Simulation summary

DFT-LDA predicts that polar orthorhombic (Pca21) ZrO2 with La on 6.25% of the cation sites and compensating vacancies on 1.56% of the O sites ((001) film at +1% biaxial strain, one quasi-random Zr30La2O63 cell, uniform polarization reversal with oxygen crossing the cation planes, through Pbcm) (remark: not checked against measurements) has a switching barrier of 126.1 meV per formula unit, an energy of the reversed state relative to the start, with the dopants left in place of 4.5 meV per formula unit and a spontaneous polarization (half the charge switched along c) of 66.2 μC/cm².
DFT (PBEsol) gives the band of the antisymmetric N-C stretch of CH3 bonded to N (one mode per cell) at the reacting site after the step SiMe3(NMe2) → SiMe3* + NMe2* on p(2×2) asymmetric-dimer phase of bare Si(100) (cell area 1.2 nm²) (remark: the product may have lower forms) a mean length of the stretching bonds of 1.445 Å.